First-principles data

According to r²SCAN+rVV10, the Ni₃P(110)/BaF₂(111) interface, fit 2 has a shortest nearest-neighbour distance across the interface of 2.12 Å and a dipole potential step across the interface of 1.27 eV.

At the r²SCAN+rVV10 level, the ZnO(101̄0)/ZnCN₂(110) interface shows a W_sep of 0.943 J m-2, a shortest nearest-neighbour distance across the interface of 1.97 Å and a dipole potential step across the interface of -0.430 eV.

According to a dielectric-dependent hybrid with spin–orbit coupling, the BaSnO₃/SrZrO₃ heterojunction, (001) orientation, at the in-plane lattice constant of PbHfO₃ has a valence band offset (BaSnO₃ relative to SrZrO₃) of -0.0218 eV, a calculated band gap E_g of BaSnO₃ of 3.13 eV and a calculated band gap E_g of SrZrO₃ of 5.93 eV.

At the r²SCAN+rVV10 level, Pn-3m Cu2O(111) on Pna21 ZnSiN2(100) shows a W_sep of 2.30 J m-2, a shortest nearest-neighbour distance across the interface of 1.69 Å and a dipole potential step across the interface of -0.249 eV.